Computed values

We ran rev-vdW-DF2 on the reaction Ru(hfac)2(CO)2* + H* → Ru(hfac)(CO)2* + Hhfac* on Ru(0001) (Hhfac: hexafluoroacetylacetone (enol), hfac: hexafluoroacetylacetonate) (remark: this method puts whole depositions too far uphill) and found that its Δ_rE for separately adsorbed species is -1.21 eV.